DFT results

polar o-HfO2 co-doped on the cation sublattice with Ca (3.12%) and Nb (6.25%), zero stress, single Hf29Nb2CaO64 SQS, lowest-energy unconstrained switching path found, 32 f.u. reversed
functional: r2SCAN+rVV10
saddle-point volume per cation site: 32.89 Å³
theoretical band-gap energy (at the transition state): 3.61 eV